First-principles data

formula & symmetry & system & theory & length of the H–P bond at the defect center in a supercell of 64 lattice sites with single-k-point sampling [Å] \\
\hline
zinc-blende InP & F-43m & Cd on In's site next to interstitial H, charge 0, C3v symmetry & PBEsol at r2SCAN's lattice & 1.434 \\
cubic GaP & - & vacancy–hydrogen defect pair (v$_{\mathrm{Ga}}$–H$_{\mathrm{i}}$), -2 charge state, C_3v configuration & HSE06 at r2SCAN's lattice & 1.417 \\